Computed values

crystal & space group & case & functional & remark & result \\
\hline
A15 Ta3Au & Pm-3n & Cu substituting for Ta, 1 in 24 & r²SCAN+rVV10 & - & substitution energy E$_{sub}$ 0.55 eV \\
ScSbSe(110) surface & P4/nmm & 8.0 Å thick film & PET-OMat-S (machine-learned potential) & - & surface energy per unit area 0.40 J m-2 \\
ZrScCo$_{4}$Al$_{2}$ & P4/mmm & - & MACE-MPA-0 (machine-learned potential) & - & bulk modulus B$_{0}$ 154 GPa \\
NaFeP(101) surface & P4/nmm & 13.1 Å thick film & DFT (PBEsol) & - & WF 4.08 eV \\
Hf5MoFe4 & P4/mmm & (110) surface, 6.6 Å film & DFT (r2SCAN) & - & density of states within about 0.2 eV of the Fermi energy 0.981 states/eV per atom; spin polarization P close to the Fermi level -35.29 %; maximum spin magnetic moment on a single atom 2.472 Bohr magnetons \\
ZnMn$_{3}$O$_{7}$ & R$\bar{3}$ & neutral vacant O site (Va$_{O}$) (next to 3 Mn), calculated in a cell of 44 atoms & DFT (r2SCAN) & not the ground state & average outward movement of the atoms coordinating the defect site 0.089 Å; maximum host-atom displacement Δr$_{max}$ 0.212 Å \\
SrRh$_{2}$Zn$_{2}$ & I4/mmm & neutral vacant Rh site (Va$_{Rh}$) (4-fold site), calculated in a cell of 30 atoms & hybrid DFT (HSE06) & doubtful: the average over energy may be far from the value at the Fermi level itself, and can even change the other way & density of states within about 0.4 eV of the Fermi energy 0.327 states/eV per atom \\
YAsTe & Pnma & - & DFT (PBEsol) & - & cell parameter a 17.80 Å; b-axis lattice constant 4.038 Å; c lattice constant 4.021 Å; crystallographic density D$_{x}$ 6.699 g/cm³; avg. NN distance r$_{NN}$ 2.960 Å; shortest interatomic distance 2.815 Å \\
SrCa$_{2}$Mg$_{9}$ & R$\bar{3}$m & - & DFT (PBEsol) & - & density of states within about 0.4 eV of the Fermi energy 0.622 states/eV per atom \\
ordered PdTeSe$_{0.5}$S$_{0.5}$ & P2$_{1}$ & neutral vacant S site (Va$_{S}$), calculated in a cell of 24 atoms & HSEsol+SOC & - & computed maximum bandgap in the neighbourhood of the Fermi energy 0.478 eV; computed occupied-unoccupied gap 0.478 eV \\
ordered LaCd$_{0.5}$Zn$_{0.5}$AsO & P$\bar{4}$m2 & neutral native O interstitial (O$_{i}$), supercell size: 32 atoms, reference: pure elements & DFT (r2SCAN) & - & ΔE$_{f}$ -1.96 eV \\
CdSc2In & C2/m & - & DFT (r2SCAN) & - & density of states within about 0.4 eV of the Fermi energy 0.713 states/eV per atom; modulus of rigidity (Hill average) 33.79 GPa; isotropic Young's modulus in the Voigt–Reuss–Hill (VRH) scheme 88.01 GPa; isotropic Poisson ratio (VRH) 0.302; aggregate compressional wave velocity V$_{P}$ 4.470 km/s; polycrystalline transverse sound velocity 2.380 km/s \\